Calculated properties

| Formula | System | Functional | Remark | Result |
|---|---|---|---|---|
| CH3CH2CH2CH3 adsorbed on Mo(110) | - | RPBE//rev-vdW-DF2 | the same calculation in rev-vdW-DF2 missed its lab check | adsorption energy (negative if bound) 0.36 eV; formation energy (against CH4(g) and H2(g)) 2.74 eV |
| AlH3(N(CH3)3) adsorbed on Al-terminated θ-CuAl2(001) precovered with 8.2 Cl per nm² | A = 1.46 nm² | r²SCAN+rVV10//rev-vdW-DF2 | the same calculation in rev-vdW-DF2 missed its lab check on clean surfaces; the surface itself rearranges | adsorption energy (negative if bound) -2.32 eV |
| atomic O adsorbed on bare β-Si$_3$N$_4$(0001) | coverage of 0.67 nm⁻² | HSE06-D3//r²SCAN+rVV10 | not checked against measurements; the surface is metastable, as it has a lower form; a bond of the surface opens | adsorption energy (negative if bound) -4.35 eV; adsorption energy (against half a free O2 molecule) -1.63 eV |
| AlCl-adsorbed hydroxylated α-Al$_2$O$_3$ (0001) surface, 15.3 bridging OH groups/nm² | intact molecule, surface coverage 0.73 nm^-2 | HSE06-D3//r²SCAN+rVV10 | not checked against measurements; partly dissociated, with a bond stretched by over 18% | adsorption energy (negative if bound) -1.32 eV |
| N$_2$H$_4$/a-SiO$_2$ (dried surface, strained exposed Si, 1.4 free OH nm⁻²) | intact molecule, surface coverage 0.69 nm^-2 | RPBE-D3//r²SCAN+rVV10 | the same calculation in r2SCAN+rVV10 missed its lab check; one small patch, and a learned potential made the glass; the surface is metastable, as it has a lower form | adsorption energy (negative if bound) -1.61 eV |
| EtSH adsorbed on hydroxylated monoclinic HfO2(001), with 7.6 bridging OH per nm² | coverage 0.95 per nm², intact | rev-vdW-DF2//r²SCAN+rVV10 | not checked against measurements | adsorption energy (negative if bound) -0.78 eV |
| OH adsorbed on bare Cu(111) | coverage 1.14 per nm², intact | RPA@PBEsol//r²SCAN+rVV10 | - | adsorption energy (negative if bound) -2.83 eV |
| ring fragment cyclo[CH$_2$CH$_2$CH$_2$CH$_2$CH$_2$CH$_2$] adsorbed on the Al-terminated RuAl(100) facet | - | optB88-vdW//rev-vdW-DF2 | the same calculation in rev-vdW-DF2 missed its lab check | adsorption energy (negative if bound) -0.52 eV; formation energy (against CH4(g) and H2(g)) 3.31 eV |
| GaMe3 adsorbed on Si0.5Ge0.5(100)-(2×1), with one H on each dimer atom | intact molecule, surface coverage 0.82 nm^-2 | RPA+rSE@PBEsol//r²SCAN+rVV10 | not checked against measurements; one random arrangement of the alloy; at best metastable, as a reacted form is lower in r2SCAN+rVV10 | adsorption energy (negative if bound) -0.52 eV |
| ZrCp(NMe2)3 adsorbed on Si(111), with one CH3 on each top Si atom | intact molecule, surface coverage 0.87 nm^-2 | HSE06-D3//r²SCAN+rVV10 | not checked against measurements | adsorption energy (negative if bound) -0.61 eV |
| AlH$_2$Cl adsorbed on the Al/Ni-terminated NiAl(110) surface | - | r²SCAN+rVV10//rev-vdW-DF2 | the same calculation in rev-vdW-DF2 missed its lab check | adsorption energy (negative if bound) -2.38 eV; formation energy (against Al(s), HCl(g) and H2(g)) -2.48 eV |
| [AlI(N(CH$_3$)$_2$)2] adsorbed on Al$_3$Ta(110) terminated by a layer of Al atoms | - | r²SCAN+rVV10//rev-vdW-DF2 | the same calculation in rev-vdW-DF2 missed its lab check | adsorption energy (negative if bound) -3.41 eV; formation energy (against Al(s), CH4(g), NH3(g), HI(g) and H2(g)) -0.66 eV |